DFT results

Within r2SCAN, a CuInP2S6-type monolayer of CuAlP2Se6 (uniform polarization reversal at fixed lattice) (remark: not checked against measurements) is found to have a ΔEsw of 102.32 meV per 10-atom cell.